Computed values

| crystal | symmetry | system | functional | remark | result |
|---|---|---|---|---|---|
| TiV2(1 1 0) | No. 139 | 4.3 Å thick | HSE06 | - | density of states within about 0.2 eV of the Fermi level 1.056 states/eV per atom |
| Co3Ni3Cu | No. 160 | iron at the cobalt position (next to 9 Co and 3 Cu), doped with 16.7% iron | r2SCAN | - | density of states within about 0.4 eV of the Fermi level 0.924 states/eV per atom; spin polarisation near the Fermi level -68.82 %; net spin moment of the cell 15.3 μB; largest spin moment on one atom 2.692 μB |
| NiSe2 | - | two-dimensional structure | r2SCAN | - | electron affinity 4.94 eV |
| kaliochalcite (KH3Cu2S2O10) | - | neutral interstitial copper, periodic cell with 36 atoms | EV93 | doubtful: the moment doesn't fit the electron count, so bands are partly filled on this k-mesh | net spin moment of the cell 2.358 μB; largest spin moment on one atom 0.574 μB |
| Ca3LaPt8 | No. 1 | neutral missing calcium atom (next to 3 Ca, 1 La and 12 Pt), 36-atom simulation cell, with respect to the elemental phases | r2SCAN | - | formation energy 2.12 eV |
| U2N2Te | No. 139 | oxygen at the nitrogen position, substitution level 1/10 | HSE06 | doubtful: it includes the strain energy of another functional's geometry | substitution energy -2.52 eV |
| Ge3Si2 | I-4m2 | neutral Si interstitial, 30-atom cell | PBEsol | - | computed gap between filled and empty levels 0.000 eV |
| Y3ScO6 | No. 148 | vanadium at the scandium position (site 1 of 2), substitution level 1/4 | HSE06 | - | computed widest gap near the Fermi level 3.370 eV; computed gap between filled and empty levels 3.370 eV; net spin moment of the cell 2 μB; largest spin moment on one atom 1.647 μB |
| La3Al4Ge2(0 1 0) | No. 12 | 6.5 Å thick | rev-vdW-DF2 | - | density of states within about 0.2 eV of the Fermi level 0.705 states/eV per atom |
| HPN2 | P212121 | (100) surface, 9.3 Å film | r2SCAN | - | surface energy 2.24 J/m2 |
| chalcopyrite ZnGeN2 | - | - | PBEsol | - | electron effective mass 0.17 m_e |
| BaMg4Ge3 | P4/mmm | neutral Ge vacancy (5-fold site), 32-atom cell | r2SCAN | - | density of states within about 0.4 eV of the Fermi level 0.139 states/eV per atom |